Computed values

Task: estimate the r2SCAN+DMFT at 600 K with U = 6 eV, paramagnetic, with an assumed rate for phonons result for NiO$_{2}$Pt in R$\bar{3}$m, #166 (u: 6.0, double counting: following, bands: r2scan, kelvin: 600) (remark: with mostly assumed scattering).
Answer: electrical resistivity ρ of the paramagnetic phase at 600 K from DMFT 24 μΩ cm and DMFT thermopower in the paramagnetic state at 600 K 1 μV K⁻¹

Task: estimate the Boltzmann equation in the hybrid HSE06 result for AlCoO$_{3}$ in R$\bar{3}$, #148 (temperature: 300).
Answer: average κ$_{L}$ at 300 K (HSE06, BTE) 44.12 W/mK, HSE06 lattice thermal conductivity along the least conductive direction at 300 K 42.9 W/mK, ratio of largest to smallest principal lattice thermal conductivity at 300 K from the phonon Boltzmann equation at the HSE06 level 1.04, average phonon linewidth-to-frequency ratio at 300 K from the Boltzmann transport equation with HSE06 0.48 % and fractional contribution of the wave-like channel to κ$_{ph}$ at T = 300 K (BTE, HSE06 force constants) 0.53 %